Simulation summary

formula	case	functional	remark	result
the gas-phase ion-pair formation e⁻ + GeF4(PH3) → GeF4⁻ + PH3⁺ + e⁻	-	PBE0-D3(BJ)//ωB97X-D3(BJ)	not checked against measurements	thermochemical reaction threshold ΔE(0 K) 8.37 eV
the aqueous cleavage of the Si-O bond of Si(OH)3-OSn(OH)3 (a cluster model of a silicate of Sn) by acid hydrolysis with H3O⁺	3 further explicit waters, etchant at 1 mol/L, associative path	PBE0-D3(BJ)/SMD//B3LYP-D4	this method missed its lab check; the change with temperature is unreliable; the metal has fewer neighbors than in many solids, so may react far more easily than its film; the metal may hold too few waters; forms with a further bridge, which can be much lower, were left out	log₁₀(k_TST/s⁻¹) per bond (80 °C, [etchant] = 1 M) 3.3; log₁₀(k_TST/s⁻¹) per bond (160 °C, [etchant] = 1 M) 4.9